First-principles data

an O vacancy holding two H in amorphous In-Ga oxide (In:Ga = 1:2), mean over sites by DFT (r2SCAN) (remark: a learned potential made the glass; not checked against measurements; the RPA puts such levels lower in energy) -> trap depth E$_{c}$ − E$_{t}$ (2+/0) -0.57 eV, E$_{C}$ − ε(+2/0) after any downhill hop in each charge state -0.51 eV
PF$_{3}$(ads) → PF$_{2}$(ads) + F(ads) on NiSi(111) with mixed Ni/Si termination by harmonic transition-state theory on r²SCAN+rVV10//rev-vdW-DF2 (remark: the same calculation in rev-vdW-DF2 missed its lab check on barriers) -> 200 °C forward rate constant, log10(k/s⁻¹) 4.9, 300 °C forward rate constant, log10(k/s⁻¹) 6.2, 400 °C forward rate constant, log10(k/s⁻¹) 7.2, 300 °C reverse rate constant per site at unit coverages, log10(k/s⁻¹) -4.3, log10 of the reactive sticking coefficient at 300 °C -0.9
Ge2 Ni3 Sr1 (#194), no grain boundaries, completely diffuse surface scattering, orientation average by PBEsol + a Boltzmann size-effect model (remark: not checked against measurements; its bulk resistivity comes from a calculation that missed its lab check) -> thin-film resistivity at 295 K and 5 nm thickness 108 μΩ cm, thin-film resistivity at 295 K and 10 nm thickness 83.8 μΩ cm, thin-film resistivity at 295 K and 20 nm thickness 71.1 μΩ cm, thin-film resistivity at 295 K and 50 nm thickness 63.5 μΩ cm
dissociation of adsorbed NHNH into 2 adsorbed NH on W(110) by optB88-vdW//rev-vdW-DF2 (remark: the same calculation in rev-vdW-DF2 missed its lab check) -> activation energy (E$_{a}$) relative to the adsorbed reactant state 0.13 eV, transition-state energy relative to the gas-phase reactant -3.67 eV
gaseous Mo(vinyl)F5⁺, doublet, rearranged, cation of: pentafluoro(vinyl)molybdenum by ωB97X-D3(BJ) -> Hirshfeld atomic charge of Mo 1.20 e, lowest Hirshfeld partial charge on any F atom -0.13 e, maximum Hirshfeld partial charge among the F atoms -0.03 e, Hirshfeld spin population on the Mo atom 0.78, lowest Hirshfeld spin population on a single F atom 0.01, highest Hirshfeld spin population among the fluorine atoms 0.09
monoclinic HfO$_{2}$, molybdenum in an interstitial position, total spin moment of 1 μB in the +3 charge state and 2 μB in the +2 charge state, with a metastable structure in the +3 charge state by r²SCAN + one-dimensional multiphonon theory with HSE06 coupling (remark: the host also self-traps holes; the repulsion is overstated; such values missed their lab check badly, and real capture can be far faster) -> σ$_{p}$(T = 300 K) for direct multiphonon capture of a hole at a defect of charge +2 1.8e-24 cm²
monoclinic (P21/c) Hf0.5Zr0.5O2 with Yb on 18.8% of the cation sites and compensating vacancies on 4.69% of the O sites, stress-free, one quasi-random Hf13Zr13Yb6O61 cell by DFT-LDA (remark: not checked against measurements; the polar phase is strongly distorted; the monoclinic phase is strongly distorted) -> E − E_Pca2_1 -9.6 meV per formula unit
dissociative electron capture by gaseous WO$_{2}$I$_{2}$ to give WOI$_{2}$ + O⁻ by r²SCAN-D4//ωB97X-D3(BJ) (remark: not checked against measurements) -> minimum energy thermochemically required for the reaction at 0 K 5.76 eV